First-principles data

## Ta3Nb5P8 [Amm2], neutral Ta vacancy (site 1 of 2), 32-atom cell, from the pure elements
hybrid DFT (HSE06) results
formation energy E$_{f}$: 5.0 eV

## Ca2PdCuP2 [P-6m2], neutral Ca vacancy, 24-atom cell, from the pure elements
DFT (r2SCAN) results
remark: doubtful
formation energy E$_{f}$: 4.3 eV

## MgCdTe2 [C2/m], neutral Te vacancy (next to 4 Cd and 2 Mg), 48-atom cell, from the pure elements
DFT (PBEsol) results
formation energy E$_{f}$: 0.9 eV

## orthorhombic WIrRh$_{2}$ [#38], neutral $\mathrm{Ir_{W}}$ (site 2 of 2), 32-atom cell, from the pure elements
TM results
remark: doubtful: it includes the strain energy of another functional's geometry
formation energy E$_{f}$: 1.6 eV